Q: What does HSE06 give for Zr3PtAl3Si2 [P-62m]?
A: The compression modulus is 148 GPa.

Q: What does PET-OMat-S (machine-learned potential) give for PbMg3Se4 [Pmmm]?
A: The compression modulus is 54 GPa.

Q: What does PET-OMat-S (machine-learned potential) give for SiGe3S4Se4 [P1]?
A: The compression modulus is 17 GPa.

Q: What does PBEsol give for BiCa3BrCl2 [P4/mmm]?
A: The compression modulus is 33 GPa.